We ran hybrid DFT (HSE06) on FrLiCu2Cl4 (I222) and found that its calculated band-gap energy is 3.94 eV.
When Sr2Pd6InGe (C2/m) is calculated with DFT (r2SCAN), the calculated band-gap energy is 0.00 eV.
When silver(I) fluorosulfate (P21) is calculated with GW (G0W0@r2SCAN), the calculated band-gap energy is 5.74 eV.
We ran hybrid DFT (HSE06) on Ag3CuCl8 (C2/m) and found that its calculated band-gap energy is 1.49 eV.
When CsPOS2 (Immm) is calculated with hybrid DFT (HSE06), the calculated band-gap energy is 4.12 eV.
We ran hybrid DFT (HSE06) on Cd2Sn2Sb3As (C2) and found that its calculated band-gap energy is 0.15 eV.
We ran hybrid DFT (HSE06) on C10H9BrN4S (P-1) and found that its calculated band-gap energy is 3.25 eV.
When BaSr2TcO6 (Pc) is calculated with DFT (r2SCAN), the calculated band-gap energy is 0.00 eV.
We ran hybrid DFT (HSE06) on Ba3(SH)4S (P-3m1) and found that its calculated band-gap energy is 3.84 eV.
We ran hybrid DFT (HSE06) on LiBaGaO3 (Cmcm) and found that its calculated band-gap energy is 4.89 eV.
We ran r2SCAN+rVV10 on TiTaSe4 (C2/m) and found that its calculated band-gap energy is 0.00 eV.
We ran hybrid DFT (HSE06) on Eu3GdV4O16 (C222) and found that its calculated band-gap energy is 3.46 eV.
When 14H-carborundum is calculated with hybrid DFT (HSE06), the calculated band-gap energy is 2.69 eV. In experiments on SiC (21R), the band gap is 2.85 eV (4 K, indirect, exciton energy gap (exciton binding energy not added)).
We ran hybrid DFT (HSE06) on C4H5F2NO2 (P21/c) and found that its calculated band-gap energy is 7.21 eV.
When Ti8GeBi2 (C2/m) is calculated with DFT (r2SCAN), the calculated band-gap energy is 0.00 eV.
We ran hybrid DFT (HSE06) on In2ThSnTe4 (P2/m) and found that its calculated band-gap energy is 0.57 eV.